Simulation summary

Crystal; System; Theory; Remark; Result
amorphous SiO2 with 4.1 OH/nm²; "reaction [C2F3O2]* + Hf(NMe2)4 → NMe2* + [C2F3O2]Hf(NMe2)3 (Hf(NMe2)4 = tetrakis(dimethylamido)hafnium) at a full inhibitor layer of CF3COOH (bound by CF3COOH + OH* → C2O2F3* + H2O; 3.4 per nm²), 1.45 nm² cell"; rev-vdW-DF2//r2SCAN+rVV10; "not checked against measurements; a higher saddle may lie on the way; from a constrained structure, not a true saddle; one patch of a glass that a learned potential made; the slab has a lower form"; transition-state energy relative to the separated reactants -0.29 eV
amorphous Si3N4, surface groups: 4.3 NH2/nm² + 4.3 NH/nm²; "reaction [C11H19O2]* + Ru(tmm)(CO)3 → [C11H19O2]Ru(tmm)(CO)2* + CO (Ru(tmm)(CO)3 = tricarbonyl(trimethylenemethane)ruthenium) at a full inhibitor layer of 2,2,6,6-tetramethyl-3,5-heptanedione (enol) (bound by Hthd + NH2* → C11H19O2* + NH3; 1.7 per nm²), 1.16 nm² cell"; HSE06-D3(BJ)//r2SCAN+rVV10; "not checked against measurements; an unconfirmed saddle; its edge-sharing tetrahedra may be unusually reactive; one patch of a glass that a learned potential made; the slab has a lower form"; "transition-state energy relative to the separated reactants 2.10 eV; activation energy from the adsorbed state 2.61 eV"
amorphous HfO2 with 6.7 OH/nm²; "reaction O-H* + Hf(NMe2)4 → O-Hf(NMe2)3* + HNMe2 (Hf(NMe2)4 = tetrakis(dimethylamido)hafnium) at a full inhibitor layer of pyrrole (bound by pyrrole + OH* → C4H4N* + H2O; 3.3 per nm²), 1.19 nm² cell"; r2SCAN+rVV10; "not checked against measurements; an unconfirmed saddle; one patch of a glass that a learned potential made"; "transition-state energy relative to the separated reactants -0.15 eV; activation energy from the adsorbed state 0.83 eV; E_TS(inhibited) − E_TS(uninhibited), each at its best site 1.90 eV"
amorphous Al2O3 with 7.2 OH/nm²; "reaction Mo(cht)(CO)3 → Mo(cht)(CO)2* + CO (Mo(cht)(CO)3 = tricarbonyl(cycloheptatriene)molybdenum) at a full inhibitor layer of acetic acid (bound by AcOH + OH* → C2H3O2* + H2O; 5.4 per nm²), less one molecule per cell,, 1.11 nm² cell"; rev-vdW-DF2//r2SCAN+rVV10; "not checked against measurements; a spectator ligand has slipped on or left its metal; one patch of a glass that a learned potential made; the reference layer relaxed to a lower form; the slab has a lower form"; "transition-state energy relative to the separated reactants 2.14 eV; activation energy from the adsorbed state 2.87 eV; E_TS(inhibited) − E_TS(uninhibited), each at its best site 1.71 eV; reaction energy from the separated reactants to the adsorbed products 2.11 eV; E(separated products) − E(separated reactants) 1.95 eV"
clean (0001) facet of Ru; "reaction [C4H7O2]* + Hf(NMe2)4 → NMe2* + [C4H7O2]Hf(NMe2)3* (Hf(NMe2)4 = tetrakis(dimethylamido)hafnium) at a full inhibitor layer of butanoic acid (bound by nPrCOOH → C4H7O2* + ½ H2; 6.3 per nm²), less one molecule per cell,, 1.57 nm² cell"; optB88-vdW//r2SCAN+rVV10; "not checked against measurements; from a constrained structure, not a true saddle"; "transition-state energy relative to the separated reactants 5.26 eV; activation energy from the adsorbed state 6.03 eV"